DFT results

Mg6Bi3Sb in R-3, rhombohedral / DFT (r2SCAN) / density: 4.78 g/cm³ / energy above competing phases: 40 meV/atom / cohesive energy: 2.29 eV/atom
Ta3Te5 in P21/m, monoclinic / r2SCAN+rVV10 / density: 9.34 g/cm³ / energy above competing phases: 29 meV/atom / cohesive energy: 5.08 eV/atom / states at Fermi level: 0.38 per eV per atom
Mg in Fm-3m / DFT (r2SCAN) / density: 1.78 g/cm³ / cohesive energy: 1.69 eV/atom / states at Fermi level: 0.431 per eV per atom [expt.: Mg (P63/mmc): density 1.74 g/cm³ (cast), cohesive energy 1.55 eV per atom (heat of sublimation)]
rhombohedral lanthanum cobaltate / r2SCAN+U / density: 7.32 g/cm³ / energy above competing phases: -27 meV/atom [expt.: density 7280 kg/m³ (298 K, from lattice constants)]
W6Ge in C2/m, monoclinic / DFT (r2SCAN) / density: 17.84 g/cm³ / energy above competing phases: 144 meV/atom / cohesive energy: 7.24 eV/atom / states at Fermi level: 0.40 per eV per atom
CoBe3O in P-4m2, tetragonal, spin-restricted / DFT (r2SCAN) / density: 4.23 g/cm³ / cohesive energy: 4.79 eV/atom / states at Fermi level: 0.221 per eV per atom
Zn2GaSbN4 in Pna21, orthorhombic / r2SCAN+rVV10 / density: 6.36 g/cm³ / energy above competing phases: 3 meV/atom / cohesive energy: 3.77 eV/atom
Cu4FeAl3O8 in P-3m1 / r2SCAN+U / density: 5.24 g/cm³ / energy above competing phases: 17 meV/atom
SeS2 in C2 / r2SCAN+rVV10 / density: 3.12 g/cm³ / cohesive energy: 2.90 eV/atom
Cu2CdSiS4 in I-42m, tetragonal / r2SCAN+rVV10 / density: 4.36 g/cm³ / energy above competing phases: -15 meV/atom / cohesive energy: 3.98 eV/atom [expt.: Cu2CdSiS4 (orthorhombic, Pmn21): density 4.27 g/cm³ (X-ray density)]
CaCd7Al8As8S8 in R3m / r2SCAN+rVV10 / density: 4.32 g/cm³ / cohesive energy: 3.62 eV/atom
YNiZn4 in Cmcm, orthorhombic / DFT (r2SCAN) / density: 6.92 g/cm³ / cohesive energy: 2.74 eV/atom / states at Fermi level: 0.576 per eV per atom